First-principles data

TlZr/amorphous HfSiO₄ interface by DFT-r2SCAN (remark: a learned potential made the glass; this method failed a lab check: effective work function on HfO₂) -> gate electrode EWF 4.00 eV
Mo₃Pt/amorphous Al₂O₃ interface by DFT-r2SCAN (remark: a learned potential made the glass; this method failed a lab check: effective work function on HfO₂) -> gate electrode EWF 4.21 eV
W₃Tl/amorphous SiO₂ interface by DFT-r2SCAN (remark: a learned potential made the glass) -> gate electrode EWF 4.10 eV, work function Φ of the detached electrode 4.07 eV, work of separation W_sep without relaxation 0.304 J/m2
IrSc on amorphous SiO2 by DFT-r2SCAN (remark: a learned potential made the glass) -> gate electrode EWF 3.34 eV, work function Φ of the detached electrode 2.89 eV, work of separation W_sep without relaxation 1.98 J/m2